{"formula": "Rb₂K₂SrCa₃Sb₄", "sg": "Fmm2", "xc": "r2SCAN+D3(BJ)", "remark": "doubtful: it includes the strain energy of another functional's geometry", "mixing enthalpy with respect to P4mm RbKCa₂Sb₂ and P4mm RbKSr₂Sb₂ [meV atom⁻¹]": 4.913}